Calculated properties

Compound, System, Functional, Remark, Result
amorphous SiC:H with a hydrogen content of 42 at.% (simulation cell Si40C44H60), "reaction Si-H + NH3 → Si-NH2 + H2 of one molecule with one Si-H bond, at one 1.48 Å bond picked as typical, with the attacked Si bonded to 1 H, 1 C and 2 Si, and the leaving H to 1 Si", rev-vdW-DF2 on r²SCAN+rVV10 geometries, "barely checked against measurements; the glass is a bond-switching model; probably about 0.2 eV too low, to judge by coupled cluster on molecules; a higher saddle may lie on the way", ETS (vs. free gas + empty glass) 2.25 eV; activation energy relative to the molecule's lowest-energy state next to the bond 2.38 eV
clean Ru(0001), "reaction MoO2Cl2 → MoOCl2* + O* at a full inhibitor layer of pyridine (bound by pyridine → pyridine*; 2.5 per nm²), surface cell area 1.57 nm²", optB88-vdW//r²SCAN+rVV10, not checked against measurements, "apparent barrier (transition state vs. separated reactants) 0.00 eV; ΔE‡ (from the adsorbed state) 1.93 eV; ETS(inhibited) − ETS(uninhibited), each at its best site 2.47 eV; reaction energy with the products still adsorbed, referenced to the separated reactants -0.96 eV"
amorphous SiO2 film surface with an areal OH density of 4.1/nm², "reaction O-H* + MoO2Cl2 → O-MoO2Cl* + HCl at a full inhibitor layer of CF3COOH (bound by CF3COOH + OH* → C2O2F3* + H2O; 3.4 per nm²), less one molecule per cell,, surface cell area 1.45 nm²", rev-vdW-DF2//r²SCAN+rVV10, not checked against measurements; one patch of a glass that a learned potential made; the slab has a lower form, "apparent barrier (transition state vs. separated reactants) 0.55 eV; ΔE‡ (from the adsorbed state) 1.11 eV; reaction energy with the products still adsorbed, referenced to the separated reactants 0.01 eV; energy of the separated products relative to the separated reactants 0.34 eV"
clean W(110), "reaction [C4H11O3P]* + Mo(CO)6 → [C4H11O3P]Mo(CO)5* + CO at a full inhibitor layer of butylphosphonic acid (bound by BuPO3H2 → PC4H10O3* + ½ H2; 5.4 per nm²), surface cell area 1.48 nm²", optB88-vdW//r²SCAN+rVV10, "not checked against measurements; from a constrained structure, not a true saddle", apparent barrier (transition state vs. separated reactants) 4.87 eV; ΔE‡ (from the adsorbed state) 5.55 eV
clean Mo(110), "reaction [CH2O]* + HfCl4 → Cl* + [CH2O]HfCl3* at a full inhibitor layer of trimethoxy(propyl)silane (bound by Si(nPr)(OMe)3 → SiC5H13O2* + CH2O* + ½ H2; 2.0 per nm²), surface cell area 1.54 nm²", optB88-vdW//r²SCAN+rVV10, not checked against measurements, "apparent barrier (transition state vs. separated reactants) 0.25 eV; ΔE‡ (from the adsorbed state) 0.88 eV; reaction energy with the products still adsorbed, referenced to the separated reactants -0.81 eV"
amorphous Si3N4 surface with 4.3 NH2 nm⁻² and 4.3 NH nm⁻², "reaction [C4H7O2]* + HfCp(NMe2)3 → NMe2* + [C4H7O2]Hf(C5H5)(NMe2)2 (HfCp(NMe2)3 = (cyclopentadienyl)tris(dimethylamido)hafnium) at a full inhibitor layer of butanoic acid (bound by nPrCOOH + NH2* → C4H7O2* + NH3; 4.3 per nm²), surface cell area 1.16 nm²", rev-vdW-DF2//r²SCAN+rVV10, "not checked against measurements; from a constrained structure, not a true saddle; its edge-sharing tetrahedra may be unusually reactive; one patch of a glass that a learned potential made; the slab has a lower form", apparent barrier (transition state vs. separated reactants) 6.11 eV; ΔE‡ (from the adsorbed state) 6.88 eV
hydroxylated monoclinic ZrO2(-111) with 4.5 bridging OH nm⁻², "reaction O-H* + Ru(tmm)(CO)3 → O-Ru(CO)3(tmm·H)* (Ru(tmm)(CO)3 = tricarbonyl(trimethylenemethane)ruthenium) at a full inhibitor layer of bis(dimethylamino)dimethylsilane (bound by SiMe2(NMe2)2 + H* → SiC4H12N* + C2H7N; 2.3 per nm²), surface cell area 1.33 nm²", HSE06-D3(BJ)//r²SCAN+rVV10, "not checked against measurements; from a constrained structure, not a true saddle; other bonds change too; the reference layer relaxed to a lower form", "apparent barrier (transition state vs. separated reactants) 3.96 eV; ΔE‡ (from the adsorbed state) 4.39 eV; ETS(inhibited) − ETS(uninhibited), each at its best site 3.77 eV"
amorphous Al2O3 film surface with an areal OH density of 7.2/nm², "reaction [C2H3O2]* + Mo(C6H6)2 → [C2H3O2]Mo(C6H6)* + C6H6 at a full inhibitor layer of acetic acid (bound by AcOH + OH* → C2H3O2* + H2O; 5.4 per nm²), less one molecule per cell,, surface cell area 1.11 nm²", HSE06-D3(BJ)//r²SCAN+rVV10, "not checked against measurements; a lower path may exist; a structure isn't fully relaxed; from a constrained structure, not a true saddle; one patch of a glass that a learned potential made; the constraint may raise the top; the reference layer relaxed to a lower form; the slab has a lower form; the true top may be higher", apparent barrier (transition state vs. separated reactants) 1.83 eV
amorphous Ta2O5 film surface with an areal OH density of 4.7/nm², "reaction O-H* + MoO2Br2 → O-MoO2Br* + HBr, surface cell area 1.27 nm²", optB88-vdW//r²SCAN+rVV10, r2SCAN+rVV10 missed its lab check on barriers; a lower path may exist; one patch of a glass that a learned potential made; the slab has a lower form, apparent barrier (transition state vs. separated reactants) -0.97 eV
P2O5-SiO2 glass with an atomic ratio Si:P of 8:1 (model composition Si32P4O74), "reaction Si-O + HF → Si-F + H-O of one molecule with one Si-O bond, single typical site: bond length 1.6 Å, Si under attack with 4 O neighbors, departing O with 2 Si neighbors and a bond angle of 156°", PBE0-D3(BJ) on r²SCAN+rVV10 geometries, "barely checked against measurements; the glass is a bond-switching model; probably about 0.2 eV too low, to judge by coupled cluster on molecules", ETS (vs. free gas + empty glass) 1.35 eV; activation energy relative to the molecule's lowest-energy state next to the bond 1.78 eV
OSG (SiCOH) with one methyl group per Si atom (modeled as Si22C22O33H66), "reaction Si-O + HF → Si-F + H-O of one molecule with one Si-O bond, representative scissile bond of 1.63 Å, attacked Si center bearing 3 O and 1 C, departing O 2-fold coordinated by Si with a bond angle of 148°", rev-vdW-DF2 on r²SCAN+rVV10 geometries, "barely checked against measurements; the glass is a bond-switching model; probably about 0.2 eV too low, to judge by coupled cluster on molecules; a higher saddle may lie on the way", ETS (vs. free gas + empty glass) 0.85 eV; activation energy relative to the molecule's lowest-energy state next to the bond 1.18 eV
amorphous HfO2 film surface with an areal OH density of 6.7/nm², "reaction Hf(NO3)4 → Hf(NO3)3* + NO3*, surface cell area 1.19 nm²", r²SCAN+rVV10, this method missed its lab check on barriers; a higher saddle may lie on the way; one patch of a glass that a learned potential made, apparent barrier (transition state vs. separated reactants) -2.28 eV
pristine (100) surface of TiN, "reaction Hf(NMe2)4 → C8H23HfN4* + H* (by C-H scission, on the surface's metal atoms; Hf(NMe2)4 = tetrakis(dimethylamido)hafnium) at a full inhibitor layer of 3-hexyne (bound by hexyne → C6H9* + ½ H2; 2.8 per nm²), surface cell area 1.78 nm²", rev-vdW-DF2//r²SCAN+rVV10, "not checked against measurements; from a constrained structure, not a true saddle", "apparent barrier (transition state vs. separated reactants) 1.03 eV; ETS(inhibited) − ETS(uninhibited), each at its best site 2.53 eV"
"native cobalt oxide, modelled as wurtzite CoO(0001) with 5.7 bridging OH/nm²", "reaction O-H* + HfCl4 → O-HfCl3* + HCl, surface cell area 1.40 nm²", HSE06-D3(BJ)//r²SCAN+rVV10, r2SCAN+rVV10 missed its lab check on barriers; other bonds change too; the products lie above the transition state; the saddle covers only an earlier part of the step; the saddle covers only part of the step, apparent barrier (transition state vs. separated reactants) -2.71 eV
"amorphous Si2N2O functionalized with NH2 at 1.7/nm², OH at 3.4/nm² and NH at 3.4/nm²", "reaction Hf(NMe2)4 → HfC8H24N4(H)* (in which the surface's O-H bond parts, with what it took from the surface in brackets; Hf(NMe2)4 = tetrakis(dimethylamido)hafnium), surface cell area 1.18 nm²", rev-vdW-DF2//r²SCAN+rVV10, "r2SCAN+rVV10 missed its lab check on barriers; from a constrained structure, not a true saddle; its edge-sharing tetrahedra may be unusually reactive; one patch of a glass that a learned potential made; the slab has a lower form", apparent barrier (transition state vs. separated reactants) -1.18 eV
clean Cu(111), "reaction Ru(tmm)(CO)3 → Ru(tmm)(CO)2* + CO* (Ru(tmm)(CO)3 = tricarbonyl(trimethylenemethane)ruthenium) at a full inhibitor layer of ethanethiol (bound by EtSH → C2H5S* + ½ H2; 6.1 per nm²), less one molecule per cell,, surface cell area 1.48 nm²", r²SCAN+rVV10, "not checked against measurements; a surface atom is drawn up, over an unknown barrier; from a constrained structure, not a true saddle", "apparent barrier (transition state vs. separated reactants) 0.91 eV; ΔE‡ (from the adsorbed state) 1.44 eV; ETS(inhibited) − ETS(uninhibited), each at its best site 1.67 eV"
bare NiSi(010) slab cut from the Pnma cell with b as its shortest edge, "reaction Ru(tmm)(CO)3 → Ru(tmm)(CO)2* + CO* (Ru(tmm)(CO)3 = tricarbonyl(trimethylenemethane)ruthenium) at a full inhibitor layer of (dimethylamino)trimethylsilane (bound by SiMe3(NMe2) → SiC5H14N* + ½ H2; 0.9 per nm²), surface cell area 1.13 nm²", rev-vdW-DF2//r²SCAN+rVV10, not checked against measurements; the slab has a lower form, "apparent barrier (transition state vs. separated reactants) -0.61 eV; ΔE‡ (from the adsorbed state) 0.19 eV; ETS(inhibited) − ETS(uninhibited), each at its best site 0.54 eV; reaction energy with the products still adsorbed, referenced to the separated reactants -1.62 eV"
"Si(100)-(2×1), with one Cl on each dimer atom", "etch step (*Ge)2(*SiCl)SiCl + Cl(g) → (*Ge)2SiCl2 + *SiCl• (Cl• breaking the Si-Si dimer bond; Ge in place of two of the site's Si neighbours), 1.18 nm² cell", RPBE//r²SCAN+rVV10, r2SCAN+rVV10 missed its lab check on barriers; its electronic state is in doubt; other bonds change too; semilocal DFT tends to lower or remove radicals' barriers; the etchant has already bound at the start; the path was followed in a higher electronic state; the saddle may be that of another motion; without the halogen atom's spin-orbit coupling, energy of the transition state relative to the isolated reactants -0.54 eV
amorphous-phase Hf2Si2O5N2, "reaction Si-N + H2O → Si-OH + H-N of one molecule with one Si-N bond, for a single 1.69 Å bond selected for its low transition-state energy, attacked Si coordinated by 3 O and 1 N, leaving N by 1 Si and 3 Hf at 95°, 97° and 138° to that bond", rev-vdW-DF2 on r²SCAN+rVV10 geometries, "barely checked against measurements; a learned potential made the glass; other bonds change too; probably about 0.2 eV too low, to judge by coupled cluster on molecules; the search is unsure in glasses with a metal; the attacked bond doesn't fully break", ETS (vs. free gas + empty glass) 0.24 eV
Cu2O(100) with 5.6 bridging OH per nm² (a model of copper's native oxide), "reaction O-[C3H9Si]* + Ru(EtCp)2 → O-Ru(EtCp)* + [C3H9Si]EtCp (Ru(EtCp)2 = bis(ethylcyclopentadienyl)ruthenium) at a full inhibitor layer of (dimethylamino)trimethylsilane (bound by SiMe3(NMe2) + H* → SiC3H9* + C2H7N; 2.8 per nm²), less one molecule per cell,, 1.43 nm² cell", HSE06-D3(BJ)//r²SCAN+rVV10, "not checked against measurements; from a constrained structure, not a true saddle", apparent barrier (transition state vs. separated reactants) 4.60 eV; ΔE‡ (from the adsorbed state) 5.57 eV